Calculated properties

- monoclinic HfO2, C replacing O adjacent to Sn replacing Hf (C_O–Sn_Hf), charge -1, spin 1/2, on the O site with 4 Hf at a mean 2.20 Å, about C1 symmetry, nucleus: Hf with 6 O at 2.05 to 2.28 Å and 1 C at 2.31 Å, 2.31 Å from the atom with the most spin: DD-PBE0 on HSE06 geometries (remark: this charge is never the stable one) net spin on the atom (in its Voronoi cell) 0.073 electrons
- 4H-SiC [P63mc], interstitial Au, 4H polytype, charge 0, spin 1/2, about C1 symmetry, nucleus: Si with 4 C at 1.81 to 1.90 Å, 2.69 Å from the atom with the most spin: PBEsol on HSE06 geometries (remark: this charge is never the stable one) net spin on the atom (in its Voronoi cell) 0.042 electrons